monoclinic In4Ga4P3As5 (Pm), neutral As-on-In antisite defect (AsIn) (site 4 of 4), 32 atoms/cell by HSE06 -> theoretical widest gap near the Fermi level 0.814 eV, theoretical gap between filled and empty levels 0.814 eV